DFT results

Calculations on Ti on Hf's site next to interstitial N in monoclinic HfO2 in P21/c (net spin 0 μB at charge -1 and 1 μB at charge -2, in a metastable form at charge -2) with DD-r2SCAN (remark: one charge is never the lowest (negative U)) yield a mass-weighted lattice relaxation ΔQ between the -1 and -2 charge states of 4.70 amu^½ Å and a maximum displacement of any atom between the q = -1 and q = -2 geometries of 0.61 Å.

With HSE06, we obtain for vanadium incorporated on the Al sublattice in α-Al2O3 in R-3c (overall spin moment 1 μB when the defect charge is +1, 2 μB when it is 0) a mass-weighted lattice relaxation ΔQ between the +1 and 0 charge states of 1.10 amu^½ Å and a maximum displacement of any atom between the q = +1 and q = 0 geometries of 0.14 Å.

Calculations on the vacancy–O complex (VC–OC) in 4H-CSi (C h site and C k site, spin polarization 0 μB at q=0, 1 μB at q=-1, metastable atomic arrangement at q=0) with r²SCAN yield a mass-weighted lattice relaxation ΔQ between the 0 and -1 charge states of 1.00 amu^½ Å and a maximum displacement of any atom between the q = 0 and q = -1 geometries of 0.08 Å.